Calculated properties

Calculations on HfC12 (Fm-3m) with r2SCAN meta-GGA yield a volume per atom of 7 Å3/atom.

Calculations on monoclinic Ta4Se3S5 (Cm) (Cm chemical order, 58% hetero-pairs) with rVV10 yield a volume per atom of 22 Å3/atom.

With DFT-LDA, we obtain for tetragonal SnNi2La2SiAs2 (P4mm) a DOS within ~0.2 eV of EF of 0.614 states/eV per atom.

Calculations on triclinic C10H10O4S2 (P-1) (under 6 GPa pressure) with HSE06+D3 yield a longest center-to-vertex distance in the H coordination polyhedron of 1.090 angstrom and a relative volume change of -19.40 %.

With HSE06+D3(BJ), we obtain for monoclinic V3TiSSe7 (Pm) (at the lattice parameters of TiMo3SSe7) a highest spin magnetic moment among all atomic sites of 1.288 Bohr magnetons.

Calculations on cubic Al2AuPd (Fm-3m) with HSE06 hybrid DFT (remark: doubtful: it includes the strain energy of another functional's geometry) yield an energy difference ΔE with respect to the P-3m1 phase of -114.4 meV atom⁻¹.

Calculations on trigonal Hg4Cd2S3Se3 (P3m1) with Stillinger-Weber (force field) yield a volume per atom of 26 Å3/atom.

Calculations on orthorhombic ZnRu4Ni2Hf (Amm2) (-2.25% (001) biaxial strain, out-of-plane dimension fixed) with HSEsol yield a DOS within ~0.2 eV of EF of 0.600 states/eV per atom, a strain energy per atom of 24.45 meV atom⁻¹ and a mean biaxial stress (tension positive) of -14.09 GPa.

Calculations on tetragonal ZrYN2 (P4/mmm) with AM05 yield a bulk modulus of 215 GPa.

With DFT (PBEsol), we obtain for trigonal RhZnF6 (P-3) a net magnetic moment μ of 0.1 μ_B/atom.

With r2SCAN meta-GGA, we obtain for rhombohedral CrNa2O4 (R-3) ((0001) in-plane biaxial strain of +1%) (remark: without LO-TO splitting) a highest-frequency Γ mode without LO–TO splitting of 969 1/cm.

With DFT (PBEsol), we obtain for monoclinic Ag2Sb2MnSe6 (C2/m) a min. optical phonon freq. at Γ (imag. as negative) of 41.53 1/cm.

Calculations on MnTiF6 (R-3) with r2SCAN meta-GGA yield a volume per atom of 14 Å3/atom.

With r2SCAN meta-GGA, we obtain for monoclinic AgNa5As2S8 (Pm) (uniaxial strain ε = -0.75% along [010]) a unit-cell edge length a of 6.839 angstrom, a b of 8.036 angstrom, a c-axis lattice parameter of 7.459 angstrom, a calculated density of 2.549 g/cm^3, a mean NN distance of 2.363 angstrom and a minimum first-shell coordination distance d_min of Na of 2.674 angstrom.

Calculations on cubic Al2Dy6O (Fm-3m) with DFT (PBEsol) yield a volume per atom of 23 Å3/atom.

With DFT-LDA, we obtain for C16H22Br6F2N2Pb (P-1) a bulk modulus of 14 GPa.